- molybdenum tungsten sulfide (Mo₃WS₁₂) [P4, #75]: rev-vdW-DF2 formation energy from the elements -0.45 eV per atom
- TiHfCN [R3m, #160]: WC DOS near E_F (about ±0.4 eV) 0.297 states/eV per atom
- Hf-Fe compound HfFe₂ [Fd3̄m, #227], vanadium incorporated on the Hf sublattice, 1 in every 8 substituted: PBEsol (remark: doubtful) a 6.842 Å, average distance from the impurity site to the 16 nearest atoms 2.841 Å, relative change in volume per atom -1.839 %
- copper thallium indium selenide (Cu₂TlInSe₄) [I4̄, #82], point defect Zn_Cu (site 2 of 2), 1 in every 8 substituted: PBE a 5.959 Å, c 11.94 Å, average distance from the impurity site to the 4 nearest atoms 2.506 Å, relative change in volume per atom 1.452 %
- Al₂PAs [Cm, #8], neutral point defect V_As (site 3 of 3), supercell of 48 atoms: LDA (remark: doubtful) total spin magnetic moment of the cell 0.000 μ_B, largest local spin magnetic moment μ_spin 0.000 μ_B
- Au-In compound AuIn₂ [P4/nmm, #129], (100) surface plane, 7.1 Å slab: PBEsol theoretical electronic band gap 0.00 eV; vs experimental value: bulk AuIn2 (Fm-3m): band gap 0 eV (a metal, no gap)
- B₄N₃P [R3̄m, #166], sheet, 2 ML: HSE06@PBE CBM depth below vacuum 2.70 eV
- rhombohedral indium oxide, (0001) surface plane, 14.6 Å slab: r2SCAN ionization energy 6.63 eV; vs experimental value: In2O3 (Ia-3): ionisation energy 8.15 eV